First-principles data

formula & space group & case & expt. & functional & remark & ΔE$_{f}$ [eV atom⁻¹] \\
\hline
Sc$_{2}$InSe$_{4}$Cl & No. 12 & - & - & PET-OMat-S (machine-learned potential) & - & -1.3 \\
Fe$_{3}$GeTe$_{2}$ & No. 194 & - & - & optB88-vdW & doubtful: it includes the strain energy of another functional's geometry & -0.1 \\
Cu$_{2}$SnBi & No. 164 & ordering with P$\bar{3}$m1 symmetry, 25% of pairs unlike & - & PET-OMat-S (machine-learned potential) & - & 0.1 \\
Cd6S4SeTe & Cm & - & - & r2SCAN+rVV10 & doubtful: it includes the strain energy of another functional's geometry & -0.7 \\
PbNb$_{2}$O$_{6}$ & No. 51 & - & - & GAM & - & -2.0 \\
La$_{2}$Au$_{6}$In & No. 225 & - & - & vdW-DF-cx & doubtful: it includes the strain energy of another functional's geometry & -0.5 \\
Cd5SnSTeSe4 & Cm & - & - & PBEsol & - & -0.4 \\
NbMnFe & No. 74 & - & - & SOGGA & doubtful: it includes the strain energy of another functional's geometry & -0.2 \\
MnTe$_{2}$ & No. 12 & - & MnTe2 (Pa-3): formation enthalpy -125.6 kJ/mol & SevenNet-0 (machine-learned potential) & doubtful: it includes the strain energy of another functional's geometry & -0.1 \\
MgCo$_{2}$Si & No. 225 & - & - & PBEsol & - & -0.4 \\
SrRuO$_{3}$ & No. 140 & - & - & PBEsol & - & -1.9 \\
NbCo$_{3}$Al$_{2}$ & No. 123 & - & - & RPA@PBEsol & doubtful: it includes the strain energy of another functional's geometry & -0.4 \\
TiPtS$_{4}$ & No. 164 & - & - & optB88-vdW & doubtful: it includes the strain energy of another functional's geometry & -1.2 \\
Mg$_{2}$ZnP$_{2}$ & No. 72 & - & - & vdW-DF2 & doubtful: it includes the strain energy of another functional's geometry & -0.5 \\
WMoSeTe3 & P-6m2 & - & - & LDA & doubtful: it includes the strain energy of another functional's geometry & -0.3 \\
Ta$_{2}$WS$_{4}$Te$_{2}$ & No. 156 & - & - & HSE06+D3(BJ) & doubtful: it includes the strain energy of another functional's geometry & -0.8 \\
gamma''-NbNi$_{3}$ & No. 139 & - & NbNi3 (δ): formation enthalpy -130 kJ/mol & LAK & doubtful: it includes the strain energy of another functional's geometry & -0.1 \\
As2TeSeBr2 & Pm & - & - & RPA@r2SCAN & - & -0.3 \\
Hf$_{4}$FeGa & No. 124 & - & - & SevenNet-0 (machine-learned potential) & - & -0.4 \\
Ca3Al2In4 & C2/m & - & - & SG4 & doubtful: it includes the strain energy of another functional's geometry & -0.4 \\
TaNb$_{2}$CN$_{2}$ & No. 164 & - & - & TPSS & - & -0.9 \\
ordered Al$_{2}$SiSe$_{0.5}$S$_{0.5}$ & No. 39 & - & - & PET-OMAD-S (machine-learned potential) & - & -0.3 \\
NbSiC$_{2}$ & No. 156 & - & - & revTPSS & doubtful: it includes the strain energy of another functional's geometry & 0.0 \\
ZnGa2GeO6 & R3 & - & - & HSE06 & - & -1.8 \\
Mg2La2Sb2N & I4/mmm & - & - & HSE06 & - & -1.1 \\
ordered K$_{1.5}$Rb$_{1.5}$H$_{2}$Cl & No. 5 & - & - & PBEsol & - & -0.8 \\
Li$_{2}$PbGeS$_{3}$Se & No. 9 & - & - & SCAN+rVV10 & doubtful: it includes the strain energy of another functional's geometry & -0.9 \\
VZr$_{2}$Pt$_{2}$S$_{10}$ & No. 164 & - & - & LDA & doubtful: it includes the strain energy of another functional's geometry & -1.1 \\
Ag7In & Fmmm & - & - & TPSS & doubtful: it includes the strain energy of another functional's geometry & 0.0 \\
MgPb$_{2}$SeTe$_{2}$ & No. 71 & - & - & WC & doubtful: it includes the strain energy of another functional's geometry & -0.6 \\
CsNaO2 & C2/c & - & - & LDA & doubtful: it includes the strain energy of another functional's geometry & -1.3 \\
Mn$_{2}$CoGe & No. 123 & - & - & RPA@PBEsol & doubtful: it includes the strain energy of another functional's geometry & -0.1 \\